{"compound": "the gas-phase ion-pair formation e⁻ + CH2FCH2 → CH2FCH⁺ (rearranged) + H⁻ + e⁻", "system": "parent molecule: 2-fluoroethyl radical", "method": "r2SCAN-D4//ωB97X-D3(BJ)", "remark": "not checked against measurements", "0 K thermochemical threshold energy [eV]": 10.86}
{"compound": "a-Al2O3 with a surface OH coverage of 7.2 per nm²", "system": "inhibitor layer of benzoic acid (bound by PhCOOH + OH* → C7H5O2* + H2O), surface cell area 1.11 nm²", "method": "optB88-vdW//r2SCAN+rVV10", "remark": "r2SCAN+rVV10 missed its lab check on layers' densities and losses; one patch of a glass that a learned potential made; the slab has a lower form", "differential adsorption reaction energy per molecule, 0 → 0.9 molecules/nm² (negative = exothermic) [eV]": -0.89, "differential adsorption reaction energy per molecule, 0.9 → 1.8 molecules/nm² (negative = exothermic) [eV]": -1.16, "differential adsorption reaction energy per molecule, 1.8 → 2.7 molecules/nm² (negative = exothermic) [eV]": -0.60, "differential adsorption reaction energy per molecule, 2.7 → 3.6 molecules/nm² (negative = exothermic) [eV]": -0.55, "differential adsorption reaction energy per molecule, 3.6 → 4.5 molecules/nm² (negative = exothermic) [eV]": -0.69, "differential adsorption reaction energy per molecule, 4.5 → 5.4 molecules/nm² (negative = exothermic) [eV]": 0.88}
{"compound": "S at the coincidence interface of Rh(111) with β-Si3N4(0001)", "system": "one solute atom per 1.56 nm², matched at 25:3 surface cells, rotated by 30°, Si3N4 strained by 2% and 2%", "method": "RPBE", "remark": "the same calculation in r2SCAN missed its lab check; an idealized interface, with no sites tried inside the Si3N4; includes a transfer of charge that parted faces wouldn't have", "effect of solute on work of separation, per solute atom, Rice-Wang (positive = cohesion-enhancing, negative = embrittling), Si3N4-side fracture surface carrying the solute [eV]": 0.58}
{"compound": "Pt in place of one Ir atom 1.8 Å below the Ir(100) surface", "method": "BEEF-vdW on rescaled rev-vdW-DF2 geometries", "remark": "the same calculation in rev-vdW-DF2 missed its lab check on pure metals; the real surface reconstructs, unlike this one", "E_sub (Pt replacing Ir, solid Pt and Ir as references) [eV]": 0.36, "impurity segregation energy, E(this site) − E(same site type 3.8 Å deep) [eV]": 0.16}
{"compound": "In-Ga-Zn oxide (amorphous, 1:3:2 metal atomic ratio)", "system": "Zn atom (bonded to 5 O at 1.95 to 2.26 Å), quenched, defect-free, sample ID 3", "method": "r2SCAN", "remark": "such values missed their lab check; a learned potential made the glass", "⁶⁷Zn quadrupole coupling constant (C_Q) [MHz]": 18.9, "asymmetry parameter of the nuclear quadrupole interaction": 0.77}
{"compound": "gas-phase reaction Sr(NMe2)2 → SrH(NMe2) + MeN=CH2", "method": "PBE0-D3(BJ)", "modulus of the imaginary harmonic frequency of the transition structure [cm⁻¹]": 160, "r‡(C···H), breaking [Å]": 2.494, "r‡(Sr···N), breaking [Å]": 2.568, "r‡(Sr···H), forming [Å]": 2.224}
{"compound": "monoclinic (P21/c) Hf0.5Zr0.5O2 with Mg on 6.25% of the cation sites and compensating vacancies on 3.12% of the O sites", "system": "stress-free, one quasi-random Hf15Zr15Mg2O62 cell", "method": "r2SCAN+rVV10", "⟨Z*⟩ of Mg [e]": 2.25, "⟨Z*⟩ of Hf [e]": 5.10, "⟨Z*⟩ of Zr [e]": 5.18, "⟨Z*⟩ of O [e]": -2.56}
{"compound": "Si vacancy near the interface of SiO2 on Si(001) under 1.5% biaxial compression", "system": "depth 7.7 Å in Si (interface 1), site coordinated by 4 Si", "method": "HISS", "remark": "one site in one model; one charge is only metastable; the same calculation in HSE06 missed its lab check", "+2/+1 CTL with respect to the VBM of Si [eV]": -0.22}